First-principles data

formula; space group; system; theory; remark; defect formation energy [eV]
Pb2AsI; No. 160; point defect As_{Pb}^0 (3-fold site), 28 atoms per supercell, pure elements as reference; MACE-MPA-0 (machine-learned potential); -; 0.9
BaRh6Ge4; No. 187; point defect V_{Rh}^0 (12-fold site), 33 atoms per supercell, pure elements as reference; r²SCAN+SOC; doubtful: it includes the strain energy of another functional's geometry; 0.9
Co8Ge; No. 139; point defect V_{Co}^0 (next to 10 Co and 2 Ge), 27-atom cell, Co-rich growth conditions; PET-OMat-S (machine-learned potential); -; 1.4
InGa4AlSb6; No. 8; point defect V_{Sb}^0 (site 4 of 4), 36 atoms per supercell, pure elements as reference; rev-vdW-DF2; doubtful: it includes the strain energy of another functional's geometry; 1.8
Ru4Zn2SnGe; No. 123; point defect Zn_{Ge}^0, 32 atoms per supercell, pure elements as reference; r²SCAN+SOC; doubtful: it includes the strain energy of another functional's geometry; 1.1
MoCrC; No. 156; point defect V_{Cr}^0, 27 atoms per supercell, pure elements as reference; hybrid DFT (HSE06); doubtful: it includes the strain energy of another functional's geometry; 1.6
Ca6NiAs2; P-62m; neutral As vacancy, 27-atom cell, from the pure elements; hybrid DFT (HSE06); doubtful: it includes the strain energy of another functional's geometry; 3.4
PtGeTe; P213; neutral Ge interstitial, 24-atom cell, from the pure elements; SOGGA; doubtful: it includes the strain energy of another functional's geometry; 2.6
Ni2AgZnF8; No. 65; point defect V_{F}^0 (next to 1 Ag, 1 F and 2 Ni), 24 atoms per supercell, pure elements as reference; DFT (PBEsol); not the ground state; 2.5
Ca2Pt2GaSn3; No. 8; point defect Ga_{Pt}^0 (next to 3 Ca, 2 Ga and 4 Sn), 32 atoms per supercell, pure elements as reference; optB88-vdW; doubtful: it includes the strain energy of another functional's geometry; 1.6
V3Mo4; R-3; neutral Mo-on-V antisite, 28-atom cell, Mo-rich; PET-MAD-S 1.6 (machine-learned potential); -; -0.2
Pd6AuAg; No. 123; point defect Pd_{Ag}^0, 32 atoms per supercell, pure elements as reference; DFT (r2SCAN); -; 0.2
TiW6; No. 166; point defect W_{Ti}^0, 28-atom cell, Ti-rich growth conditions; DFT (PBEsol); doubtful; 0.6
BaMgAu2Ga; I-4m2; neutral Mg-on-Au antisite, 25-atom cell, from the pure elements; hybrid DFT (HSE06); doubtful: it includes the strain energy of another functional's geometry; 1.4
CaYRh2; No. 123; point defect V_{Rh}^0, 32 atoms per supercell, pure elements as reference; PET-OMat-S (machine-learned potential); -; 0.9
ZrTi6Sn4; No. 166; point defect V_{Sn}^0 (10-fold site), 33 atoms per supercell, pure elements as reference; DFT (r2SCAN); -; 3.5